Computed values

compound  symmetry  system  theory  remark  result  experimental value
MgCdSe2 (magnesium cadmium selenide)  R3m, no. 160  Cd-on-Se antisite defect, Wyck. 3a, frac. coords. 0 0 0.88  r2SCAN+rVV10 with HSE06 band edges  -  spectral width of the emission at T = 300 K (h⁺ capture, initial q = +1) 0.44 eV  -
V4As3 (vanadium arsenide)  C2/m, no. 12  neutral vacancy on the vanadium sublattice, 4i site at (0.35, 0, 0.56), V-rich conditions  r2SCAN  -  unrelaxed defect formation energy 1.43 eV; total moment difference (final − initial) 2.3 μ_B  -
Y2Rh2In3 intermetallic  C2/m, no. 12  (010) surface plane, terminated by Y2Rh2In3 over Y2Rh2In3  r2SCAN  -  vertical relaxation of surface indium (negative towards the centre of the slab) 0.12 angstrom; vertical relaxation of surface yttrium (negative towards the centre of the slab) -0.12 angstrom; vertical relaxation of surface rhodium (negative towards the centre of the slab) -0.22 angstrom  -
NbO2  C2/m  (001) surface, ending in O over Nb  r2SCAN  -  E_surf 0.85 J/m2  -
HoZn3 intermetallic  Pnma, no. 62  (101) surface plane, terminated by Zn over Ho  r2SCAN  -  directionally averaged tensile surface stress 0.5 N/m  -
Cs3IO5  Cmcm, no. 63  O-site S, Wyckoff position 8g (0.19, 0.75, 0.25), in equilibrium with the host's decomposition products  r2SCAN with HSE06 band edges  further charges may be stable  E_form (E_F at midgap) 8.66 eV  -
orthorhombic MgGeN2  -  migration of the Mg interstitial, ion charge: 2, path: the easiest  HSE06 on a learned potential's paths  -  migration energy ΔE_m 0.71 eV  -
SnI2 (tin iodide)  P63mc, no. 186  -  r2SCAN+rVV10  -  exfoliation energy per unit area 12.1 meV Å⁻²; E_exf per atom 70 meV atom⁻¹; monolayer ionization potential 6.02 eV  -
SrHf(AsO4)2  C2/m  (11-2) surface, ending in O over O and O, from the bulk band edges  HSE06  -  conduction band minimum below the vacuum level 2.92 eV  -
BaGeOF4  Pbcm, no. 57  -  r2SCAN with HSE06 band edges  only lower bounds  E_C − E_F at the n-type dopability limit 1.38 eV  -
Ta3N5 (tantalum nitride)  Cmcm, no. 63  Ta-site Ge, 8f position, fractional coordinates 0, 0.13, 0.56, with the compound's decomposition products as reservoirs  r2SCAN with HSE06 band edges  -  defect formation energy ΔH_D,q (q = +3, E_F = E_V) 1.07 eV; defect formation energy ΔH_D,q (q = +2, E_F = E_V) 1.85 eV; defect formation energy ΔH_D,q (q = -1, E_F = E_V) 4.49 eV  -
Cd2ZnSe2S  Cmc21, no. 36  vacancy on the Cd sublattice  r2SCAN+rVV10 with HSE06 band edges  further charges may be stable  zero-phonon line for electron capture in charge state -1 1.03 eV; E_rel (e⁻ capture at q = -1) 0.45 eV; ⟨ħω⟩ (e⁻ capture, initial q = -1) 17 meV; Huang–Rhys factor (lower bound) for electron capture in the -1 charge state 27.1; classical NMP barrier (e⁻ capture, initial charge state -1) 0.18 eV; photoluminescence peak energy for radiative recombination of a conduction-band electron with the defect in charge state -1 0.58 eV  -
cubic CdSe  F-43m, no. 216  (110) surface plane, terminated by CdSe over CdSe, from the bulk band edges  HSE06  -  conduction band minimum below the vacuum level 4.74 eV  CdSe (hexagonal, P63mc): electron affinity = 4.95 eV
NaNd3GeS7  P63, no. 173  (11-20) surface plane, terminated by half a plane of Na2Ge2S2 over 2 S  r2SCAN  -  E_surf 0.83 J/m2  -
CaPtO3  Cmcm  (130) surface, ending in CaO over 2 O  r2SCAN  -  onset of empty surface states below the bulk CB edge 1.12 eV; directionally averaged tensile surface stress 2.0 N/m  -
CsNb4Br11 (cesium niobium bromide)  Pmma, no. 51  vacancy on the Cs sublattice, Δμ at the growth limit of lowest defect ΔH_f  r2SCAN+rVV10 with HSE06 band edges  further charges may be stable  defect formation energy ΔH_D,q (q = -1, E_F = E_V) 1.17 eV  -